DFT results

crystal  symmetry  theory  compression modulus [GPa]
tetragonal NiMgY$_{2}$  P4/mmm  DFT (r2SCAN)  56